r2SCAN+rVV10 gives a vacuum-separated Hf0.5Zr0.5O2 (010) slab containing 2 cation planes and constructed from the non-centrosymmetric orthorhombic structure (space group Pca2_1) (c polar axis, Hf and Zr ordered in alternate planes, in-plane lattice free to relax, areas as cut, uncovered surfaces) (remark: not checked against measurements; the film left that phase as it relaxed, and what it became depends on the search) a distance between cation planes 1 and 2, counting inward from the surface (average of top and bottom faces) of 2.402 Å.

r2SCAN+rVV10 gives a 4-cation-layer (0001) free-standing slab of La2O3 in the hexagonal P-3m1 phase (indices based on a 3.9 × 3.9 × 6.1 Å unit cell, 2×2 supercell, coverage of 1 H2O per 53 Å² on each side) (remark: not checked against measurements; it may have no barrier to the lower form; only metastable) a distance between cation planes 1 and 2, counting inward from the surface (average of top and bottom faces) of 2.987 Å and a distance between cation planes 2 and 3, counting inward from the surface (average of top and bottom faces) of 3.158 Å.

r2SCAN+rVV10 predicts that a free-standing (201) film of 12 cation layers cut from antipolar orthorhombic (Pbca) ZrO2 (indexed on a 10.1 × 5.3 × 5.1 Å cell, bare) (remark: not checked against measurements) has a distance between cation planes 1 and 2, counting inward from the surface (average of top and bottom faces) of 1.699 Å, a distance between cation planes 2 and 3, counting inward from the surface (average of top and bottom faces) of 1.779 Å, a distance between cation planes 3 and 4, counting inward from the surface (average of top and bottom faces) of 1.803 Å, a distance between cation planes 4 and 5, counting inward from the surface (average of top and bottom faces) of 1.778 Å, a distance between cation planes 5 and 6, counting inward from the surface (average of top and bottom faces) of 1.786 Å and a distance between cation planes 6 and 7, counting inward from the surface (average of top and bottom faces) of 1.791 Å.

r2SCAN+rVV10 predicts that free-standing wz-ZnO(0001) (bulk space group P6_3mc, thickness of 6 cation layers) (2×2 surface unit cell, area 36 Å², 4 F⁻ added to the positively charged face and an equal number of H⁺ to the negatively charged face) (remark: not checked against measurements; the relaxation didn't fully converge; without spin, though a triplet is lower in r2SCAN+rVV10) has a cation layer 1–2 spacing (numbering from the +P face) of 2.846 Å, a cation layer 2–3 spacing (numbering from the +P face) of 2.656 Å, a cation layer 3–4 spacing (numbering from the +P face) of 2.614 Å, a cation layer 4–5 spacing (numbering from the +P face) of 2.611 Å and a cation layer 5–6 spacing (numbering from the +P face) of 2.605 Å.

r2SCAN+rVV10 gives a free-standing α-Ga2O3(10-10) thin film (corundum, R-3c, 10 cation layers) (Miller indices referred to a 5.0 × 5.0 × 13.4 Å cell, clean surface) (remark: not checked against measurements) a distance between cation planes 1 and 2, counting inward from the surface (average of top and bottom faces) of 1.032 Å, a distance between cation planes 2 and 3, counting inward from the surface (average of top and bottom faces) of 1.669 Å, a distance between cation planes 3 and 4, counting inward from the surface (average of top and bottom faces) of 1.348 Å, a distance between cation planes 4 and 5, counting inward from the surface (average of top and bottom faces) of 1.492 Å and a distance between cation planes 5 and 6, counting inward from the surface (average of top and bottom faces) of 1.394 Å.